Computed values

| compound | system | method | remark | result |
|---|---|---|---|---|
| surface reaction Ti(NH2)I_ads → Ti(NH2)_ads + I_ads on TiN(100), N/Ti termination | - | rev-vdW-DF2 | - | breaking Ti-I bond distance at the TS 4.59 Å; ν_imag of the transition state (magnitude, slab frozen) 38 1/cm; net Bader charge of the adsorbate at the transition state -0.26 e; zero-point energy correction to the forward activation energy -0.02 eV |
| TiI4* → TiI3* + I* step on the Al-terminated γ-TiAl(110) slab | - | rev-vdW-DF2 | DFT didn't follow the whole path | breaking Ti-I bond distance at the TS 2.75 Å; ν_imag of the transition state (magnitude, slab frozen) 22 1/cm; net Bader charge of the adsorbate at the transition state -0.92 e; zero-point energy correction to the forward activation energy -0.01 eV |
| the reaction TiI4* → TiI3* + I* on Si-terminated C54-TiSi2(111) precovered with 8.8 Si per nm² | 1.36 nm² cell | rev-vdW-DF2 | - | breaking Ti-I bond distance at the TS 3.54 Å; ν_imag of the transition state (magnitude, slab frozen) 39 1/cm; net Bader charge of the adsorbate at the transition state -0.17 e; zero-point energy correction to the forward activation energy -0.01 eV |
| the reaction TiI4* + AlI2* → AlI3* + TiI3* on Al-terminated Al3Ti(110) | - | rev-vdW-DF2 | close to its periodic image, so may depend on the cell's size; further bonds break past the saddle | breaking Ti-I bond distance at the TS 3.42 Å; forming I-Al bond distance at the TS 2.75 Å; ν_imag of the transition state (magnitude, slab frozen) 13 1/cm; net Bader charge of the adsorbate at the transition state -1.85 e; zero-point energy correction to the forward activation energy -0.01 eV |